1. NbN in No. 187, Ga impurity, chemical-potential range limited by precipitation of the pure elements or by vacancies forming spontaneously, without other compounds as competing phases: PBEsol on r²SCAN geometries (remark: the same calculation in r2SCAN missed its lab check) equilibrium activation energy of diffusion by Nb vacancies, from its most stable site (Nb-rich) 6.08 eV, equilibrium activation energy of diffusion by N vacancies, from its most stable site (Nb-rich) 5.63 eV, equilibrium activation energy of diffusion by Nb vacancies, from its most stable site (N-rich) 3.42 eV, equilibrium activation energy of diffusion by N vacancies, from its most stable site (N-rich) 13.61 eV
2. gaseous ZnFI, name: fluoroiodozinc: binary-encounter-Bethe (BEB) theory on Hartree-Fock orbitals with an ωB97M-V threshold (remark: this method missed its lab check) peak total electron-impact ionization cross section 8.31 Å²
3. amorphous In-Zn oxide (In:Zn = 1:2), O atom (bonded to 1 In and 3 Zn; 3.16 Å from the defect) at an O vacancy (charge +2; the missing O was bonded to 1 In and 3 Zn; nearest metals Zn at 1.8 Å, In at 2.5 Å, Zn at 2.5 Å, Zn at 2.6 Å and In at 3.3 Å): DFT (r2SCAN) (remark: not checked against measurements; a learned potential made the glass; includes a lasting rearrangement of the glass; without the cell's charged background, about 0.2 eV higher per unit of positive charge; with the core hole its sign may differ) initial-state O 1s binding-energy shift (relative to its element's mean in the defect-free film) 0.15 eV, initial-state O 1s binding-energy shift (relative to the same atom without the defect) 0.24 eV
4. the second transition state in the aqueous cleavage of the Si-C bond of SiF3-CH2Cl (a cluster model of a low-k film, as made or after a plasma) by HF2⁻, 3 further explicit waters, etchant at 1 mol/L, associative path; at this point: Si-F forms and H transfer: B3LYP-D4/C-PCM Si-C distance (bond to the leaving group) 1.899 Å, magnitude of the imaginary frequency 123 cm-1, Si-F distance (forming bond) 2.333 Å, angle between the forming bond and the bond to the leaving group 179 degrees
5. bare a-HfO2, Cl atom (in Cl3Hf; bonded to Hf, and to Hf of the surface) of reacted HfCl4 (split into Cl3Hf (on Hf and O) and Cl (on Hf)), areal coverage of 0.84 per square nanometer: r²SCAN on r²SCAN+rVV10 geometries (remark: one small patch, and a learned potential made the glass; other products may be lower) Bader charge of Cl (ground state) -0.64 e, Bader charge of Cl (with the core hole, counting its charge) 0.06 e, adsorbate's gain of Bader electrons with the core hole (which overstates the charge transfer) 0.22
6. first intermediate in HF-induced Zr–O bond rupture in water for a Zr(OH)2F–OZr(OH)3 cluster representing ZrO2, 3 further explicit waters, etchant at 1 mol/L, a path on which the metal first binds the new group; at this point: with the bond whole and a new group other than water on the metal: ωB97M-V/SMD//B3LYP-D4 Zr-O Wiberg bond order (bond to the leaving group) 0.83, intrinsic atomic orbital charge on the central Zr 1.77 e, intrinsic atomic orbital charge on the leaving O -0.84 e
7. wurtzite InN, W_In, defects of charge +3 at 1 × 10²⁰ cm⁻³, no scattering by free electrons or holes: PBEsol (partly with r²SCAN force constants) + T-matrix and Boltzmann transport (remark: the same calculation in r2SCAN missed its lab check on dopants that give free carriers; the defect's scattering is probably a little low; from a small supercell, whose images affect the defect strongly; the host's gap nearly or wholly closes in this functional) mean phonon-defect scattering rate from the force-constant change alone (0.5 THz) 0.023 ns⁻¹, mean phonon-defect scattering rate from the force-constant change alone (1 THz) 0.40 ns⁻¹, mean phonon-defect scattering rate from the force-constant change alone (1.5 THz) 2.5 ns⁻¹, mean phonon-defect scattering rate from the force-constant change alone (2 THz) 11 ns⁻¹, mean phonon-defect scattering rate from the force-constant change alone (3 THz) 62 ns⁻¹, mean phonon-defect scattering rate from the force-constant change alone (4 THz) 80 ns⁻¹
8. reaction Ta(NH3)Cp2* → Ta(NH2)Cp2* + H* on N-terminated ε-TaN(10-11): RPBE//rev-vdW-DF2 activation barrier from the adsorbed reactant 0.89 eV
9. (CH3)3CNH2* dissociation to CH3C(CH2)(CH3)NH2* + H* on CO/Rh(111) with 7.9 CO species/nm², in-plane cell area 1.01 nm²: harmonic transition-state theory on r²SCAN+rVV10//rev-vdW-DF2 (remark: the same calculation in rev-vdW-DF2 missed its lab check on clean surfaces' barriers; any barrier to entering the layer is left out; the slab's lower magnetic state isn't used; may be too fast, as any rise to the separated fragments isn't counted) log10 of the reaction probability per collision from the gas (300 °C, if the layer doesn't block it) 0.0
10. a free-standing (101) film of 6 cation layers cut from tetragonal (P42/nmc) HfO2, indexed on a 3.6 × 3.6 × 5.2 Å cell, with 2 H2O taken up on each face, doped with 1 Ti for Hf per 45 Å² cell, dopants in the middle layers: r²SCAN+rVV10 (remark: not checked against measurements) solution energy (taking up rutile TiO2 and giving off monoclinic HfO2) 0.134 eV per Ti
11. reaction Ni(CH2CHCH2)(Cp)* → Ni(CH2CHCH)(Cp)* + H* on Si-terminated NiSi2(111) precovered with 5.2 H per nm², in-plane cell area 1.15 nm²: optB88-vdW//rev-vdW-DF2 (remark: the same calculation in rev-vdW-DF2 missed its lab check on clean surfaces' barriers; it binds differently on the clean surface) energy of the transition state less that on the clean surface, both relative to the gas 0.03 eV
12. amorphous In-Ga oxide (In:Ga = 1:1), Ga atom (bonded to 4 O at 1.84 to 1.89 Å), defect-free, quenched sample 7: r²SCAN with semicore states (remark: such values missed their lab check; a learned potential made the glass) quadrupole coupling C_Q of ⁷¹Ga 17.0 MHz